Simulation summary

WSi2 (I4/mmm), 0.2 at.% excess W
functional: r2SCAN + transition-state theory with r2SCAN vibrations
remark: this method missed its lab check on diffusion in compounds; may not be converged with the cell's size; a lower path may exist
activation energy for net-transport (non-tracer) diffusion of Si in the basal plane at 300 °C: 1.33 eV
base-10 logarithm of the in-plane (basal) diffusion coefficient of Si for net transport rather than tracer motion, in cm²/s, at 100 °C: -20.5
base-10 logarithm of the in-plane (basal) diffusion coefficient of Si for net transport rather than tracer motion, in cm²/s, at 300 °C: -14.3
base-10 logarithm of the in-plane (basal) diffusion coefficient of Si for net transport rather than tracer motion, in cm²/s, at 400 °C: -12.5
frequency factor D0 for net silicon transport perpendicular to the c axis (not tracer diffusion): 0.002 cm²/s
activation volume for net-transport (non-tracer) diffusion of Si in the basal plane: 0.61 atomic volumes